Within LDA + Kubo-Greenwood on PBEsol geometries, randomly placed Si vacancies in MoSi2 in I4/mmm (5.8 per 100 lattice sites, or 9% of the Si sites, atoms at rest, averaged over directions) (remark: not checked against measurements; the host has few or slow carriers, so it may be off severalfold) is found to have a residual resistivity of 184 μΩ cm and a residual resistivity per defect concentration of 32 μΩ cm per % of sites. Within r2SCAN+rVV10//rev-vdW-DF2, SiHCl$_{2}$* on Co/Si-terminated CoSi(100) (remark: the same calculation in rev-vdW-DF2 missed its lab check; the slab's lower magnetic state isn't used) is found to have a formation energy (against HCl(g), SiH4(g) and H2(g)) of -3.41 eV. The band of the rock of CH3 bonded to Si (mixed with the antisymmetric Si-C stretch of CH3 bonded to Si; the 3rd highest in wavenumber of 3 such; 3 modes per cell) at the reacting site after the step SiMe3Cl → SiMe3* + Cl* on adsorbate-free Si(100) with tilted dimers in a p(2×2) arrangement (1.2 nm² surface cell) was studied in GGA-PBEsol (remark: the product may have lower forms), where its harmonic wavenumber (intensity-weighted mean) equals 675 cm-1. An O atom (bonded to 1 In and 2 Ga; 2.51 Å from the defect) at an O vacancy holding one H (charge -1; as H on metal; the missing O was bonded to 2 In, 1 Ga and 1 Zn; nearest metals Zn at 1.8 Å, In at 1.8 Å, Ga at 1.9 Å, In at 2.7 Å and Ga at 3.3 Å) in amorphous InGaZnO4 (cooled at 270 K/ps) was studied in LAK on r2SCAN geometries (remark: such values missed their lab check; a learned potential made the glass; it may ionize in a larger cell; metals trap two of the electrons, and in HSE06 such forms are almost never as stable as charge +1; includes a lasting rearrangement of the glass; the sign means little, as η is near 1), where its quadrupole coupling C_Q of ¹⁷O equals -4.53 MHz. a dangling bond on a Si atom back-bonded to three Si, near the interface between SiO$_{2}$ and Si-strained Si$_{0.75}$Ge$_{0.25}$(001) (0.8 Å into the Si0.75Ge0.25 from interface 2, total charge 0, reaction: Si-H + H2O → Si-OH + H2) was studied in HISS (remark: one path at one site in one model; not checked against measurements), where its forward barrier equals 1.45 eV, its reverse barrier equals 1.57 eV and its reaction energy (final less initial state) equals -0.12 eV. Within optB88-vdW//rev-vdW-DF2, SiFI2* → SiI2* + F* on Ru/Si-terminated RuSi(110) with the CsCl structure (remark: the same calculation in rev-vdW-DF2 missed its lab check) is found to have an activation barrier from the adsorbed reactant of 1.23 eV. O-vacancy defect in a-In-Ga-Zn-O of metal composition In:Ga:Zn = 2:3:1 (atomic) (averaged across samples, E$_{F}$ at the CBM, relative to half the O$_{2}$ energy) was studied in HSE06 (relaxed in HSE06) (remark: a learned potential made the glass; not checked against measurements), where its formation energy at the most stable site (charge +2) equals 2.20 eV and its formation energy at the most stable site (charge 0) equals 2.46 eV. Within PBEsol ΔSCF on r2SCAN+rVV10 geometries, a C atom (in C6H16HfN2; bonded to 3 H and N; C-N 1.47 Å) of reacted Hf(NEtMe)4 (split into C6H16HfN2 (on O and Si) and 2 × C3H8N (on Si)) on dried amorphous SiO2, with strained, exposed Si and 1.4 free OH per nm² (coverage 0.69 per nm²) (remark: its lab check passed, but had no case like this; one small patch, and a learned potential made the glass; the surface is metastable, as it has a lower form; other products may be lower) is found to have a core-level C 1s binding energy (from the vacuum level of the adsorbate-free surface, calibrated to one measured line) of 290.54 eV. Within r2SCAN + transition-state theory with r2SCAN vibrations, Al$_{8}$Mo$_{3}$ in #12 (stoichiometric, monoclinic cell with β = 101°) (remark: this method missed its lab check on diffusion in compounds; a lower path may exist) is found to have a Arrhenius activation energy at 300 °C of the net-transport (not tracer) diffusivity of Al (along b) of 2.91 eV, a log10 of the net-transport (not tracer) diffusivity of Al in cm²/s at 100 °C (along b) of -40.6, a log10 of the net-transport (not tracer) diffusivity of Al in cm²/s at 300 °C (along b) of -26.9, a log10 of the net-transport (not tracer) diffusivity of Al in cm²/s at 400 °C (along b) of -23.1, a prefactor of the net-transport (not tracer) diffusivity of Al (along b) of 0.04 cm²/s and an activation volume of the net-transport (not tracer) diffusivity of Al (along b) of 0.77 atomic volumes. Within rev-vdW-DF2//r2SCAN+rVV10, the reaction Ru(chd)(CO)3 → Ru(chd)(CO)2* + CO* (Ru(chd)(CO)3 = tricarbonyl(1,3-cyclohexadiene)ruthenium) on Cu (111), bare (surface cell area 0.88 nm²) (remark: r2SCAN+rVV10 missed its lab check on barriers) is found to have a transition-state energy (relative to the separated reactants) of -0.43 eV. Within DFT-LDA, a parallel bilayer of MoSe2 on WSe2 sliding from AbA BcB to AbA CaC stacking (stacking listed bottom to top, anions in uppercase, layers strained to a common in-plane lattice constant) (remark: not checked against measurements; the LDA lacks long-range dispersion) is found to have an interlayer binding energy (in AbA BcB stacking) of 12.90 meV/Å². Within RPBE, a Pt monomer on Ag(111) (remark: the same calculation in r2SCAN+rVV10 missed its lab check on barriers) is found to have a hopping diffusion barrier in the easiest direction of 0.044 eV. Cu substituting for Hf in ordered Hf$_{0.5}$Zr$_{0.5}$O$_{2}$ in #7 (polar orthorhombic phase, Hf and Zr in alternate (001) planes, charge 0, spin 3/2, about C1 symmetry, nucleus: O with 1 Cu at 1.96 Å and 2 Zr at 2.03 to 2.15 Å, 1.96 Å from the atom with the most spin) was studied in DD-PBE0 on HSE06 geometries (remark: a lower, rearranged state exists), where its isotropic ¹⁷O hyperfine coupling a equals -18.6 MHz, its axial ¹⁷O hyperfine coupling b (A∥ = a + 2b) equals -11.9 MHz, its quadrupole coupling eQVzz/h of ¹⁷O equals -5.17 MHz and its net spin on the atom (in its Voronoi cell) equals 0.214 electrons. Within r2SCAN-D4//ωB97X-D3(BJ), the gas-phase dissociative ionization e⁻ + InCl(NMe3) → In(NMe3) + Cl⁺ + 2 e⁻ (remark: not checked against measurements) is found to have a thermochemical threshold energy at 0 K of 17.64 eV. HfCl$_{4}$ adsorbed at the bare (110) facet of GaAs (undissociated, 0.74 molecules/nm²) was studied in r2SCAN+rVV10, where its shortest bond from adsorbate Hf to surface Ga equals 3.21 Å, its shortest bond from adsorbate Hf to surface As equals 2.96 Å, its shortest bond from adsorbate Cl to surface Ga equals 2.46 Å and its largest change in Hf-Cl bond length on adsorption equals 0.221 Å. Sn_Ga + H near the interface of amorphous Al$_{2}$O$_{3}$ on amorphous InGaZnO$_{4}$ (in the amorphous InGaZnO$_{4}$, 0.6 Å away from interface 1) was studied in HSE06 hybrid DFT (remark: one site in one model; this method missed its lab check), where its isotropic Sn-119 hyperfine coupling of the atom with the most spin (charge state +1) equals -13614.8 MHz. tetragonal (P42/nmc) Hf$_{0.25}$Zr$_{0.75}$O$_{2}$:Sc with Sc at a cation-site fraction of 6.25% and compensating V_O at an O-site fraction of 1.56% (zero external stress, random alloy modelled by one Zr$_{23}$Hf$_{7}$Sc$_{2}$O$_{63}$ SQS) was studied in r2SCAN meta-GGA (remark: the same calculation in r2SCAN+rVV10 missed its lab check), where its mean static permittivity (at fixed strain) equals 54.9, its lowest principal static permittivity (at fixed strain) equals 19.1, its middle principal static permittivity (at fixed strain) equals 71.5 and its highest principal static permittivity (at fixed strain) equals 74.0. Li substituting for Ga complexed with H in an interstitial position in wurtzite gallium mononitride in #186 (charge -1, C3v symmetry, local vibrational mode: the highest of 6, mainly a stretch of N-H) was studied in r2SCAN meta-GGA, where its isotope shift of the harmonic wavenumber (D in place of the defect's H) equals -967.1 cm-1, its harmonic H/D wavenumber ratio (D in place of the defect's H) equals 1.373 and its isotope shift of the harmonic wavenumber (¹⁵N in place of ¹⁴N at an N 1.01 Å from the defect's H) equals -7.0 cm-1. the reactant complex of the gas-phase ligand exchange Ni(tmeda)Cl2 + SiH2Cl2 → NiH(tmeda)Cl + SiHCl3 (triplet; tmeda: tetramethylethylenediamine) was studied in ωB97X-D3(BJ), where its Si-Cl distance (bond that the reaction forms) equals 3.07 Å and its Si-Cl Mayer bond order (bond that the reaction forms) equals 0.14. Within r2SCAN+rVV10, TiF$_{4}$ precursor or reactant on an unpassivated monoclinic ZrO$_{2}$($\bar{1}$11) surface (undissociated, 0.75 molecules/nm²) is found to have a shortest bond from adsorbate F to surface Zr of 2.15 Å, a shortest bond from adsorbate Ti to surface O of 1.82 Å and a largest change in Ti-F bond length on adsorption of 0.297 Å. Within r2SCAN-D4//ωB97X-D3(BJ), the gas-phase dissociative ionization e⁻ + AlH2(vinyl) → AlH(vinyl)⁺ + H + 2 e⁻ (remark: not checked against measurements) is found to have a thermochemical threshold energy at 0 K of 10.23 eV. An O atom (neighbours Ga at 1.84 Å (which has 4 O), Zn at 1.93 Å (4 O), In at 2.14 Å (5 O); H at 2.13 Å; 2.13 Å from the defect) at an O vacancy holding two H (charge +1; as two H on metals; the missing O was bonded to 2 In and 2 Zn; nearest metals Zn at 2.0 Å, In at 2.0 Å, Zn at 2.2 Å, In at 2.9 Å and Ga at 3.0 Å) in amorphous In-Ga-Zn oxide (In:Ga:Zn = 1:1:4) was studied in r2SCAN meta-GGA (remark: a learned potential made the glass; the structure isn't a minimum in HSE06; this form is never the stable one in HSE06), where its net s spin on the atom (in its PAW sphere) equals 0.005 electrons and its net p spin on the atom (in its PAW sphere) equals 0.108 electrons. Within r2SCAN+rVV10, tetragonal (P42/nmc) Hf$_{0.5}$Zr$_{0.5}$O$_{2}$:Ba with Ba at a cation-site fraction of 9.38% and compensating V_O at an O-site fraction of 4.69% (zero external stress, random alloy modelled by one Zr$_{15}$Hf$_{14}$Ba$_{3}$O$_{61}$ SQS) (remark: the tetragonal cell is distorted, and is tetragonal only on average) is found to have a density of 7.929 g/cm³ and an effective polar phonon frequency of 254 cm-1. Within r2SCAN+rVV10, the reaction O-H* + WCl5 → O-WCl4* + HCl on Cu$_{2}$O(100) with 5.6 bridging OH per 100 Å² (model for the native oxide on copper) (surface cell area 1.43 nm²) is found to have a length of the new W-O bond in the product of 1.79 Å.